First-principles data

| Crystal | Case | Theory | Remark | log10(kd/s⁻¹) for desorption at 200 °C | log10(kd/s⁻¹) for desorption at 300 °C | log10(kd/s⁻¹) for desorption at 400 °C |
|---|---|---|---|---|---|---|
| AlClF2 on Al-terminated Ni2Al3(10-11) | - | detailed balance with unit sticking on RPBE//rev-vdW-DF2 | the same calculation in rev-vdW-DF2 missed its lab check on binding energies | -3.5 | 0.0 | 2.5 |
| SiF3N(CH3)2 adsorbed on the NiSi (010) facet terminated by nickel and silicon (b axis shortest, c axis longest) | - | detailed balance with unit sticking on optB88-vdW//rev-vdW-DF2 | the same calculation in rev-vdW-DF2 missed its lab check on binding energies | 11.7 | 12.7 | 13.4 |
| Al(CH3)3 on the Al/Cu-terminated η2-CuAl(001) surface, with a the longest and b the shortest cell axis | - | detailed balance with unit sticking on optB88-vdW//rev-vdW-DF2 | the same calculation in rev-vdW-DF2 missed its lab check on binding energies | 5.6 | 7.8 | 9.3 |
| AlHI2 adsorbed on Al-terminated NiAl(100) | - | detailed balance with unit sticking on rev-vdW-DF2 | this method missed its lab check on binding energies | -13.2 | -8.0 | -4.3 |
| Al(N(CH3)2)2(acac) adsorbed on Al/Cu-terminated θ-CuAl2(101) | acac: acetylacetonate | detailed balance with unit sticking on rev-vdW-DF2 | this method missed its lab check on binding energies | -1.7 | 2.1 | 4.7 |
| cyclic adsorbate cyclo[CH(CH3)CH2CH2CH2CH2] on an Ir(100) slab | - | detailed balance with unit sticking on optB88-vdW//rev-vdW-DF2 | the same calculation in rev-vdW-DF2 missed its lab check on binding energies | 6.8 | 8.5 | 9.7 |
| AlH(CH3)Cl adsorbed on Al/Ru-terminated RuAl(110) | - | detailed balance with unit sticking on r2SCAN+rVV10//rev-vdW-DF2 | the same calculation in rev-vdW-DF2 missed its lab check on binding energies; the slab's lower magnetic state isn't used | -17.1 | -11.1 | -7.0 |
| SiH3N(C(CH3)(NCH3))(CH3) adsorbed on Co/Si-terminated CoSi2(110) | - | detailed balance with unit sticking on optB88-vdW//rev-vdW-DF2 | the same calculation in rev-vdW-DF2 missed its lab check on binding energies; some starts fell apart, so it may be short-lived | 9.1 | 10.9 | 12.2 |